With DFT (r2SCAN), we obtain for the (210) surface plane of GeYb₂ in Pnma (top layer Ge, then Yb) a work function of 3.4 eV.
Calculations on the (100) surface plane of Ga₇InSr₂ in P-4m2 (top layer SrGa₄, then SrInGa₃) with DFT (r2SCAN) yield a work function of 3.8 eV.
Calculations on the (100) surface plane of SbTa₃ in Pm-3n (top layer Ta₂Sb, then Ta) with DFT (r2SCAN) yield a work function of 4.1 eV.
Calculations on the (100) surface plane of Cu₄InSc in F-43m (top layer 2 Cu, then In) with DFT (r2SCAN) yield a work function of 4.2 eV.
With DFT (r2SCAN), we obtain for the (001) surface of TaPd2 in Immm (ending in Pd over Ta) a work function of 4.8 eV.
With DFT (r2SCAN), we obtain for the (110) surface of Gd2Re3B6 in C2/c (ending in GdB over ReB) a work function of 3.8 eV.
Calculations on the (211) surface of TiNb3N4 in Pm-3m (ending in half a plane of Nb2N2 over TiNbN2) with DFT (r2SCAN) yield a work function of 3.9 eV.
Calculations on the (100) surface plane of Co₇Ni in Fm-3m (top layer Co₃Ni, then 4 Co) with DFT (r2SCAN) yield a work function of 4.6 eV.
Calculations on the (001) surface plane of AlNi₄PPd in P4/mmm (top layer 2 Ni, then P) with DFT (r2SCAN) yield a work function of 5.0 eV.
Calculations on the (10-10) surface of HfMn6Sn6 in P6/mmm (ending in 2 Sn over 4 Mn) with DFT (r2SCAN) yield a work function of 4.4 eV.
With DFT (r2SCAN), we obtain for the (101) surface of LaIrGe in I41md (ending in half a plane of La over La and Ir) a work function of 2.3 eV.
With DFT (r2SCAN), we obtain for the (100) surface plane of Mn in P4₁32 (top layer 2 Mn, then Mn) a work function of 3.9 eV. Measurements on Mn (I-43m) find a work function of 3.8 eV (photoelectric).
With DFT (r2SCAN), we obtain for the (100) surface of Eu2Ge in Pnma (ending in Eu over Eu) a work function of 2.5 eV.
Calculations on the (110) surface plane of IrNi₇ in Fm-3m (top layer 4 Ni, then Ni₃Ir) with DFT (r2SCAN) yield a work function of 4.5 eV.
With DFT (r2SCAN), we obtain for the (100) surface plane of In₅LaZn in P4/mmm (top layer LaZnIn₂, then 3 In) a work function of 3.6 eV.
With DFT (r2SCAN), we obtain for the (001) surface plane of Al₂BaInMg in Imm2 (top layer In, then MgAl) a work function of 4.2 eV.
With r2SCAN+rVV10, we obtain for the (10-11) surface plane of BiSbSc₂ in P6₃/mmc (top layer Bi, then Sc and Sb) a work function of 4.6 eV.
Calculations on the (310) surface plane of Bi₃Sr₄ in I-43d (top layer SrBi₂, then 2 Sr) with r2SCAN+rVV10 yield a work function of 3.6 eV.
With DFT (r2SCAN), we obtain for the (10-10) surface plane of Ag₂LaSn₂Y in P3m1 (top layer La (out of LaY), then AgSn) a work function of 2.0 eV.
Calculations on the (001) surface of Ti11Se4 in C2/m (ending in 2 Ti over Se) with DFT (r2SCAN) yield a work function of 3.8 eV.
With DFT (r2SCAN), we obtain for the (010) surface plane of B₁₀Rh₁₄Sr₅ in Fmmm (top layer 5 B, then 10 Rh) a work function of 5.3 eV.
With DFT (r2SCAN), we obtain for the (110) surface of MgSc5N6 in C2/m (ending in half a plane of Sc over N, Sc, N and Sc) a work function of 3.5 eV.
Calculations on the (10-10) surface of ZrNb3Sn2C2 in P3m1 (ending in Sn (out of ZrNbSn) over 2 Nb (out of Nb2Sn) and 2 C) with DFT (r2SCAN) yield a work function of 3.7 eV.
Calculations on the (101) surface plane of Ag₂AuMg₂Sc₂Zn in P-4m2 (top layer half a plane of Ag, then 2 Mg) with DFT (r2SCAN) yield a work function of 3.5 eV.
With DFT (r2SCAN), we obtain for the (10-11) surface plane of CePdTl in P-62m (top layer Tl, then Ce) a work function of 3.2 eV.
Calculations on the (100) surface of TaNbSi2As2 in P4mm (ending in TaSiAs over NbSiAs) with DFT (r2SCAN) yield a work function of 4.5 eV.
With DFT (r2SCAN), we obtain for the (101) surface plane of AlRh₂Ti in I4/mmm (top layer Ti, then Rh) a work function of 3.0 eV.
Calculations on the (001) surface plane of Au₃Sb₂Sn₂ in C2/m (top layer Sb, then Au) with r2SCAN+rVV10 yield a work function of 4.7 eV.
Calculations on the (011) surface plane of B₄Mn₂Mo in Immm (top layer Mn, then B) with DFT (r2SCAN) yield a work function of 4.1 eV.
Calculations on the (100) surface plane of AsSe₄Te in C2/m (top layer 2 Se, then AsTe) with r2SCAN+rVV10 yield a work function of 5.5 eV.
Calculations on the (110) surface plane of Co₃FeGa₄ in P4/mmm (top layer Co3FeGa4, then Co3FeGa4) with DFT (r2SCAN) yield a work function of 4.8 eV.
With r2SCAN+rVV10, we obtain for the (0001) surface of Ag3VSe3S in R3m (ending in 3 Ag over S) a work function of 6.0 eV.